First-principles data

compound; symmetry; measured; method; result
PaRb3S8; I-42m; -; r2SCAN+rVV10; "field gradient Vzz (Pa) -27.3 ×10²¹ V/m²; field gradient's asymmetry (Pa) 0.00"
LaPtIn; P-62m; -; r2SCAN meta-GGA; "elastic constant (C11) 129 GPa; elastic constant (C12) 63.4 GPa; elastic constant (C13) 84.6 GPa; elastic constant (C33) 122 GPa; elastic constant (C44) 42.3 GPa"
CdGeO3 perovskite; Pnma; -; r2SCAN meta-GGA; "mean Bader charge (Cd) 1.37 e; mean Bader charge (Ge) 2.54 e; mean Bader charge (O) -1.30 e"
In4PtRhBa2; Amm2; -; r2SCAN meta-GGA; "mean Bader basin volume (Ba) 27.7 Å³; mean Bader basin volume (Rh) 24.5 Å³; mean Bader basin volume (Pt) 27.6 Å³; mean Bader basin volume (In) 26.3 Å³"
K3Pa2NpN6; C2/m; -; r2SCAN shifted to the HSE06 gap; "onset of direct absorption at 1 per μm 3.23 eV; computed onset above band gap 0.56 eV; onset of direct absorption at 10 per μm 3.81 eV; direct absorption at 589 nm 0.00 per μm; efficiency of an ideal solar cell 0.5 μm thick by direct absorption 2.9 %"
AmBO3; Pnma; -; r2SCAN meta-GGA; energy of formation -3.0 eV/atom
Ag2K2Te3; Cmcm; -; r2SCAN+rVV10; "field gradient Vzz (Ag) -3.73 ×10²¹ V/m²; field gradient's asymmetry (Ag) 0.95"
NaCrVCl6; P-31c; -; r2SCAN+U; energy of formation -1.6 eV/atom
SnGa5Mg6; Cmmm; -; r2SCAN meta-GGA; "interband ε2 (0.5 eV) 30; interband ε2 (0.75 eV) 14; interband ε2 (1 eV) 47; interband ε2 (1.25 eV) 19; interband ε2 (1.5 eV) 9.3; interband ε2 (2 eV) 16"
LaVO3; Imma; LaVO3 (Pnma): hole mass 17 m_e (polycrystal, from transport data); r2SCAN+U; "hole mass (along c) 3.3 m_e; hole mass (along a) 5.5 m_e; hole mass (along b) 46 m_e"
PuGaPbO5; C2/c; -; r2SCAN meta-GGA; "electron density of states mass 17 m_e; effective density of conduction states at 300 K 1.8e+21 per cm³; distance to the next conduction band of its spin 0.00 eV; distance to the conduction bottom of the other spin 0.43 eV; hole mass 4.8 m_e; hole density of states mass 5.0 m_e"
Sn4RhNiSr2; Amm2; -; r2SCAN meta-GGA; "field gradient Vzz (Ni) 1.72 ×10²¹ V/m²; field gradient's asymmetry (Ni) 0.44; quadrupole coupling size (Ni) 6.75 MHz; highest NQR line (Ni) 3.48 MHz; field gradient Vzz (Rh) -3.47 ×10²¹ V/m²; field gradient's asymmetry (Rh) 0.26"
RbO2H2F; P-42_1m; -; r2SCAN shifted to the HSE06 gap; "refractive index at long wavelengths 1.44; electronic permittivity 2.07; refractive index at 589 nm 1.45; birefringence at long wavelengths 0.070; birefringence at 589 nm 0.072; Abbe number 95"
RuSiON5H12F7; Pc; -; r2SCAN+rVV10; "electron density of states mass 20 m_e; effective density of conduction states at 300 K 2.3e+21 per cm³; distance to the next conduction band 0.00 eV; hole density of states mass 31 m_e; effective density of valence states at 300 K 4.4e+21 per cm³; distance to the next valence band 0.00 eV"
RuLaCa2Sr; P4/mmm; -; r2SCAN meta-GGA; energy of formation 0.0 eV/atom
Ti4Ni15Sb; P4/mmm; -; r2SCAN meta-GGA; "interband ε2 (0.5 eV) 29; interband ε2 (0.75 eV) 43; interband ε2 (1 eV) 34; interband ε2 (1.25 eV) 49; interband ε2 (1.5 eV) 53; interband ε2 (2 eV) 40"
FeTi2P3O12; R-3c; -; r2SCAN+U; "energy above hull 12 meV/atom; density 3.28 g/cm³"
BiGaBa; P3m1; -; r2SCAN+rVV10; volume 33 Å³/atom
Ca6MnO8; Fm-3m; -; r2SCAN+U; Curie Weiss temperature -4.3 K
VFeMg14O16; Pmmm; -; r2SCAN+U; "mean Bader basin volume (Mg) 4.5 Å³; mean Bader basin volume (Fe) 8.8 Å³; mean Bader basin volume (V) 9.3 Å³; mean Bader basin volume (O) 13.8 Å³"
CuS2; R-3m; -; r2SCAN meta-GGA; resistivity times mean free path along worst axis 14.0 ×10⁻¹⁶ Ω m²
Rb3ScSb2Se6; C2/m; -; r2SCAN+rVV10; "field gradient Vzz (Sc) 0.77 ×10²¹ V/m²; field gradient's asymmetry (Sc) 0.18; quadrupole coupling size (Sc) 4.11 MHz; highest NQR line (Sc) 0.879 MHz; field gradient Vzz (Sb) -0.94 ×10²¹ V/m²; field gradient's asymmetry (Sb) 0.04"
Ca6Si2O; Fm-3m; -; r2SCAN shifted to the HSE06 gap; "refractive index at long wavelengths 3.74; electronic permittivity 14.0; refractive index at 589 nm 3.47; onset of direct absorption at 1 per μm 0.80 eV; computed onset above band gap 0.07 eV; onset of direct absorption at 10 per μm 1.25 eV"
Al3La2Ge; Pmm2; -; r2SCAN meta-GGA; "elastic constant (C11) 159 GPa; elastic constant (C12) 38.4 GPa; elastic constant (C13) 41.8 GPa; elastic constant (C22) 94.7 GPa; elastic constant (C23) 38.4 GPa; elastic constant (C33) 163 GPa"
Sb2H3P3O9; P-1; -; r2SCAN meta-GGA; "bulk over shear modulus 1.52; longitudinal sound speed 3.30 km/s; transverse sound speed 1.95 km/s; mean sound speed 2.17 km/s; Debye temperature 266 K; minimum lattice thermal conductivity 0.68 W/(m K)"
WCs3F7; P4/mbm; -; r2SCAN+U; "effective density of valence states at 300 K 1.7e+21 per cm³; distance to the next valence band of its spin 0.00 eV; distance to the valence top of the other spin 1.54 eV"
Na3BiSiO4(CO3); P21/m; -; r2SCAN shifted to the HSE06 gap + SOC; "refractive index at long wavelengths 1.78; electronic permittivity 3.16; refractive index at 589 nm 1.83; birefringence at long wavelengths 0.037; birefringence at 589 nm 0.037; Abbe number 22"
Ir3TaY2; P6_3/mmc; -; r2SCAN meta-GGA; "electrons per atom (filled shells, Y 4d) 2.1; band centre from the Fermi level (filled shells, Y 4d) -2.72 eV; electrons per atom (filled shells, Ta 5d) 3.9; band centre from the Fermi level (filled shells, Ta 5d) -2.94 eV; electrons per atom (filled shells, Ir 5d) 7.9; band centre from the Fermi level (filled shells, Ir 5d) -3.16 eV"
RhPdGaAl; P4mm; -; r2SCAN meta-GGA; resistivity times mean free path along worst axis 13.7 ×10⁻¹⁶ Ω m²
C4H6Cl2N2OV; P-1; -; r2SCAN+rVV10; "electron density of states mass 11 m_e; effective density of conduction states at 300 K 8.9e+20 per cm³; distance to the next conduction band of its spin 0.00 eV; distance to the conduction bottom of the other spin 0.10 eV; hole mass 14 m_e; hole density of states mass 9.9 m_e"
MgCaSr6; I4/mmm; -; r2SCAN meta-GGA; "resistivity times mean free path along worst axis 31.6 ×10⁻¹⁶ Ω m²; spin polarisation of current 8 %"
MoNa2CsF6; P2_1/c; -; r2SCAN+U; "electrons per atom (filled shells, Cs 5p) 5.9; band centre from the valence band top (filled shells, Cs 5p) -7.53 eV; electrons per atom (filled shells, Mo 4d) 3.9; band centre from the valence band top (filled shells, Mo 4d) -2.44 eV; electrons per atom (filled shells, F 2p) 5.7; band centre from the valence band top (filled shells, F 2p) -4.16 eV"